Within HSE06 on r2SCAN geometries, Ni on Ga's site at the P core of the 90° Shockley partial in GaP (space group F-43m) (Burgers vector 1/6⟨112⟩, line along ⟨110⟩, glide plane (111), core structure: glide set, with the double-period reconstruction, one defect per 15.4 Å of line) (remark: not checked against measurements; includes the potential of a charged line, which depends on the cell) is found to have a transition level above the bulk valence band (-1/-2, at the core) of 0.83 eV. Within HSE06 on r2SCAN geometries, interstitial Cu at the Ga core of the perfect 60° dislocation in GaAs (gallium arsenide) (space group F4̄3m, no. 216) (Burgers vector 1/2⟨110⟩, line along ⟨110⟩, glide plane (111), core structure: glide set, with a 5/7 ring and a single period, one defect per 16.0 Å of line) (remark: not checked against measurements; includes the potential of a charged line, which depends on the cell) is found to have a transition level above the bulk valence band (+1/0, at the core) of 0.57 eV and a transition level above the bulk valence band (0/-1, at the core) of 0.61 eV. Sn on Al's site at the threading screw (c-type) dislocation in AlN (aluminum nitride) (space group P6₃mc, no. 186) (b = [0001], line direction [0001], lowest-energy core found, one defect every 10.0 Å along the line) was studied in r²SCAN (remark: not checked against measurements), where its transition level above the bulk valence band (+1/0, at the core) equals 2.33 eV, its transition level above the bulk valence band (0/-1, at the core) equals 2.40 eV and its transition level above the bulk valence band (+1/-1, in the bulk) equals 3.92 eV. The Ga vacancy at the perfect basal screw dislocation in GaN (gallium nitride) (space group P6₃mc, no. 186) (Burgers vector 1/3⟨11-20⟩, line along ⟨11-20⟩, core structure: shuffle set, in the middle of a six-membered ring, one defect per 12.7 Å of line) was studied in r²SCAN (remark: not checked against measurements), where its transition level above the bulk valence band (+3/+2, at the core) equals 0.49 eV, its transition level above the bulk valence band (+2/0, at the core) equals 0.57 eV, its transition level above the bulk valence band (0/-1, at the core) equals 1.39 eV, its transition level above the bulk valence band (-1/-2, at the core) equals 1.78 eV, its transition level above the bulk valence band (-2/-3, at the core) equals 2.05 eV and its transition level above the bulk valence band (+3/0, in the bulk) equals 0.08 eV. Within r²SCAN, Ge on P's site at the In core of the 90° Shockley partial in InP (indium phosphide) (space group F4̄3m, no. 216) (Burgers vector 1/6⟨112⟩, line along ⟨110⟩, glide plane (111), core structure: glide set, with the double-period reconstruction, one defect per 16.7 Å of line) (remark: not checked against measurements; includes the potential of a charged line, which depends on the cell) is found to have a transition level above the bulk valence band (+1/-1, at the core) of 0.86 eV. Ni on Si's site at the Frank partial of vacancy type in Si (silicon) (space group Fd3̄m, no. 227) (Burgers vector 1/3⟨111⟩, line along ⟨110⟩, fault plane (111), core structure: 5/7 ring, with every atom fourfold, one defect per 15.4 Å of line) was studied in r²SCAN (remark: not checked against measurements), where its transition level above the bulk valence band (0/-1, at the core) equals 0.49 eV, its transition level above the bulk valence band (+1/0, in the bulk) equals 0.09 eV and its transition level above the bulk valence band (0/-1, in the bulk) equals 0.42 eV. Within r²SCAN, interstitial C at the 90° Shockley partial in C (carbon) (space group Fd3̄m, no. 227) (Burgers vector 1/6⟨112⟩, line along ⟨110⟩, glide plane (111), core structure: glide set, with the double-period reconstruction, one defect per 10.1 Å of line) (remark: not checked against measurements) is found to have a transition level above the bulk valence band (+1/0, at the core) of 0.85 eV, a transition level above the bulk valence band (0/-1, at the core) of 2.78 eV, a transition level above the bulk valence band (+1/0, in the bulk) of 0.61 eV and a transition level above the bulk valence band (0/-1, in the bulk) of 3.69 eV. Mg on Al's site at the Al core of the 30° Shockley partial in AlP (aluminum phosphide) (space group F4̄3m, no. 216) (Burgers vector 1/6⟨112⟩, line along ⟨110⟩, glide plane (111), core structure: glide set, with its core atoms paired along the line, one defect per 15.5 Å of line) was studied in r²SCAN (remark: not checked against measurements; includes the potential of a charged line, which depends on the cell), where its transition level above the bulk valence band (+1/-1, at the core) equals 1.44 eV.